formula & space group & method & result \\
\hline
Ba2Rh3Ir2B4 & Fmmm, No. 69 & r²SCAN & Ba 5d contribution to N(EF) in states per eV per Ba atom 0.23; Rh 4d contribution to N(EF) in states per eV per Rh atom 0.46; Ir 5d contribution to N(EF) in states per eV per Ir atom 0.29; B 2p contribution to N(EF) in states per eV per B atom 0.38 \\
CsK2Cu3As2 & R-3m, No. 166 & HSE & computed energy band gap 1.84 eV \\
Tb2GeNbN5 & Cmc2_1, No. 36 & r²SCAN & nearest-neighbour Ge–N distance 1.84 Å; nearest-neighbour Nb–N distance 1.97 Å; nearest-neighbour Tb–N distance 2.39 Å \\
Rb2CaBrCl3 & Immm, No. 71 & r2SCAN+rVV10 & ⟨V_Bader⟩(Rb) 30.7 Å³; ⟨V_Bader⟩(Ca) 12.5 Å³; ⟨V_Bader⟩(Br) 38.1 Å³; ⟨V_Bader⟩(Cl) 38.6 Å³ \\
CsCu2TcBr8 & C2/m, No. 12 & HSE & computed energy band gap 0.32 eV \\
Pb2Cm2O7 & Fd-3m, No. 227 & r²SCAN & average electron effective mass 0.27 mₑ \\
Tl2TcI2Cl4 & C2/m, No. 12 & r2SCAN+rVV10 & absolute value of the spin moment μS at the Tc site (SOC included) 2.02 Bohr magnetons \\
Ca8Pt2Au3 & Cmmm, No. 65 & r²SCAN & ⟨V_Bader⟩(Ca) 16.1 Å³; ⟨V_Bader⟩(Pt) 50.1 Å³; ⟨V_Bader⟩(Au) 41.6 Å³ \\
Ba3Pd4Ge2 & C2/m, No. 12 & r²SCAN & unscreened intraband plasma energy 3.22 eV; minimum principal-axis bare plasma energy ħω_p,min 1.23 eV; energy of the lowest plasmon mode 9.93 eV; solar-weighted absorptance of an optically thick sample 47 %; daylight transmittance of a 10 nm film 38 %; spectral width of the indefinite-permittivity range 0.48 eV \\
Zr4TiCo & P4/mcc, No. 124 & r²SCAN & 4d-projected electron count per Zr site in the occupied bands 3.1; mean energy of the filled zirconium 4d states measured from the Fermi level -1.52 eV; 3d-projected electron count per Ti site in the occupied bands 3.0; mean energy of the filled titanium 3d states measured from the Fermi level -1.06 eV; 3d-projected electron count per Co site in the occupied bands 7.9; mean energy of the filled cobalt 3d states measured from the Fermi level -2.13 eV \\
CsAg3Se2 & C2/m, No. 12 & r2SCAN+rVV10 & stiffness matrix element C11 64.8 GPa; stiffness matrix element C12 23.0 GPa; stiffness matrix element C13 26.2 GPa; stiffness matrix element C22 63.6 GPa; stiffness matrix element C23 25.4 GPa; stiffness matrix element C33 48.9 GPa \\
Sc4NiRh & C2/c, No. 15 & r²SCAN & average QTAIM charge of Sc 1.32 e; average QTAIM charge of Ni -2.29 e; average QTAIM charge of Rh -2.99 e \\
CrPdPt2 & P4/mmm & r²SCAN & absorptive part of the interband relative permittivity at 3 eV 12; absorptive part of the interband relative permittivity at 5 eV 7.3 \\
Hg2OsF8 & P-1, No. 2 & HSE & computed energy band gap 1.43 eV \\
CsRbAt2O6 & Pm & r²SCAN & energy spacing of the two uppermost valence bands 0.69 eV \\
SrPtH2Cl8 & P-1, No. 2 & r2SCAN+rVV10 & E_hull 49 meV atom⁻¹; cohesive energy per atom 3.13 eV per atom; theoretical density 3.31 g/cm3; formation energy per atom including spin-orbit coupling -1.201 eV per atom \\